{"compound": "the reaction 4 MoOCl3(g) + 4 CO(g) → Mo(s) + 3 MoCl4(g) + 4 CO2(g)", "method": "optB88-vdW//rev-vdW-DF2", "remark": "this method missed its lab check, putting depositions too far uphill", "electronic reaction energy [eV]": -2.42, "reaction free energy with each gas at 1 bar (200 °C) [eV]": -0.67, "reaction free energy with each gas at 1 bar (300 °C) [eV]": -0.36, "reaction free energy with each gas at 1 bar (400 °C) [eV]": -0.06}
{"compound": "reaction Rh(EtCp)(chd)(g) + 26 HCOOH(g) → Rh(s) + 39 CO(g) + 43/2 H2(g) + 13 H2O(g)", "system": "chd: 1,3-cyclohexadiene", "method": "rev-vdW-DF2", "remark": "this method missed its lab check, putting depositions too far uphill", "electronic reaction energy [eV]": 42.44, "reaction free energy with each gas at 1 bar (200 °C) [eV]": 4.28, "reaction free energy with each gas at 1 bar (300 °C) [eV]": -2.30, "reaction free energy with each gas at 1 bar (400 °C) [eV]": -8.90}